| crystal | space group | system | lab value | theory | remark | result |
|---|---|---|---|---|---|---|
| 1T-PtSe2 | P-3m1 | - | - | PBE+D3(BJ) | without LO-TO splitting | ω_max(Γ) 217 cm^-1 |
| C2InV | R3m | +3% equibiaxial strain in (11-20) | - | PBEsol | - | strain energy 16.99 meV/atom; mean in-plane normal stress in the tension-positive convention 6.849 GPa |
| ClNSr2 | R-3m | -2% equibiaxial strain in (0001) | - | HSE06@PBE | - | calculated smallest direct gap 2.984 eV |
| Ge8SSe7 | Cm | - | - | rev-vdW-DF2 | - | distance from selenium to the closest atom in its first coordination shell 2.577 angstrom; d_max from Se to its first coordination shell 2.626 angstrom |
| C2GeSi3 | I-4m2 | - | - | PET-MAD-S 1.6 (machine-learned potential) | - | K0 163 GPa |
| Li2O6SbTa | C2/m | - | - | r²SCAN0 | - | calculated energy band gap 6.18 eV |
| Al3GaAs4 | P-43m | -2.25% biaxial strain in the (111) plane | unstrained Ga0.25Al0.75As (alloy, F-43m): smallest direct gap = 2.42 eV (300 K, Schottky barrier photoresponse) | PBE+D3(BJ) | - | calculated smallest direct gap 1.128 eV |
| HfS8Sn3 | R-3m | - | - | BLYP | - | calculated smallest direct gap 0.465 eV |
| KO6ScZr2 | Amm2 | P = 4 GPa | - | PBEsol | - | lattice parameter a 8.150 angstrom; b 5.640 angstrom; unit-cell edge length c 5.889 angstrom; density 4.448 g/cc; mean distance to the closest neighbouring atom 2.076 angstrom; distance from potassium to the closest atom in its first coordination shell 2.822 angstrom |
| BiLiO6Sn2 | R3 | - | - | SevenNet-0 (machine-learned potential) | - | K0 105 GPa |
| O4SiSn | P2 | +1% equibiaxial strain in (001) | - | PBE | - | calculated smallest direct gap 2.654 eV |
| BiNaS2 | I41/amd | uniaxially strained by +2.4% along [100], zero transverse strain | - | LDA | - | mean distance to the closest neighbouring atom 2.780 angstrom; distance from sulfur to the closest atom in its first coordination shell 2.771 angstrom; d_max from S to its first coordination shell 2.947 angstrom |